First-principles data

r²SCAN predicts that a Si dangling bond (backed by three Si, a model of the Pb1 centre) with added SH near the interface of Si4O5N2 on (001) silicon (1.1 Å into the Si from interface 2) (remark: one site in one model; the site was built around H, so may be tight; a lower structure may be missing; not checked against measurements) has a passivation reaction energy (negative if exothermic) exchanging atoms with orthorhombic S8 and H2 molecules (Fermi level at mid-gap of Si) of -0.09 eV and a passivation reaction energy (negative if exothermic) from H2S, releasing 1/2 H2 (Fermi level at mid-gap of Si) of 0.19 eV.

HISS predicts that an O vacancy with extra SH, near the a-Al2O3/a-InGaZnO4 interface (0.2 Å into the amorphous InGaZnO4 from interface 1) (remark: one site in one model; a lower structure may be missing; the passivant doesn't stay bonded at the defect; not checked against measurements) has a passivation reaction energy (negative if exothermic) exchanging atoms with orthorhombic S8 and H2 molecules (Fermi level at mid-gap of amorphous InGaZnO4) of -1.19 eV and a passivation reaction energy (negative if exothermic) from H2S, releasing 1/2 H2 (Fermi level at mid-gap of amorphous InGaZnO4) of -0.70 eV.

r²SCAN predicts that an O vacancy with extra SH, near the a-HfO2/a-In2O3 interface (0.6 Å into the amorphous In2O3 from interface 1) (remark: one site in one model; a lower structure may be missing; the passivant doesn't stay bonded at the defect; includes a wider rearrangement of the stack; not checked against measurements) has a passivation reaction energy (negative if exothermic) exchanging atoms with orthorhombic S8 and H2 molecules (Fermi level at mid-gap of amorphous In2O3) of -1.27 eV and a passivation reaction energy (negative if exothermic) from H2S, releasing 1/2 H2 (Fermi level at mid-gap of amorphous In2O3) of -0.99 eV.

HSE06 predicts that a C dangling bond (backed by three Si) with added SH near the interface of SiO2 on the polar faces of 4H-SiC (0.9 Å into the 4H-SiC from interface 2, the C face, (000-1), of 4H-SiC against SiO2) (remark: one site in one model; the site was built around H, so may be tight; a lower structure may be missing; not checked against measurements) has a passivation reaction energy (negative if exothermic) exchanging atoms with orthorhombic S8 and H2 molecules (Fermi level at mid-gap of 4H-SiC) of -0.33 eV and a passivation reaction energy (negative if exothermic) from H2S, releasing 1/2 H2 (Fermi level at mid-gap of 4H-SiC) of 0.10 eV.

HISS predicts that a Si dangling bond (backed by two Ge and one Si) with added SH near the interface of HfO2/SiO2 on Si0.75Ge0.25(001) strained to Si (0.6 Å into the Si0.75Ge0.25 from interface 4, the lower (001) face of Si0.75Ge0.25 against SiO2) (remark: one site in one model; the site was built around H, so may be tight; a lower structure may be missing; not checked against measurements) has a passivation reaction energy (negative if exothermic) exchanging atoms with orthorhombic S8 and H2 molecules (Fermi level at mid-gap of Si0.75Ge0.25) of -0.97 eV and a passivation reaction energy (negative if exothermic) from H2S, releasing 1/2 H2 (Fermi level at mid-gap of Si0.75Ge0.25) of -0.47 eV.